cubic magnesium iridium boride (MgIr3B) (#221) | r²SCAN | net moment 0.00 μB/atom
MgCuAs (P4/nmm) | r2SCAN+rVV10 | net moment 0.00 μB/atom
orthorhombic magnesium zinc nickel oxide (Mg2ZnNi3O6) (#47) | r²SCAN | net moment 0.00 μB/atom
monoclinic WTa3SiTe4 (#12) | r2SCAN+rVV10 | net moment 0.00 μB/atom